Simulation summary

- Pd₃Si (C2/m): r2SCAN resistivity times mean free path along worst axis 51.7 ×10⁻¹⁶ Ω m²
- ScMo6S8 (P1): r2SCAN resistivity times mean free path along worst axis 54.6 ×10⁻¹⁶ Ω m²
- AlAuLa₄ (P2₁/m): r2SCAN resistivity times mean free path along worst axis 25.6 ×10⁻¹⁶ Ω m²
- Ni₃Si₂ (Cmcm): r2SCAN resistivity times mean free path along worst axis 42.6 ×10⁻¹⁶ Ω m²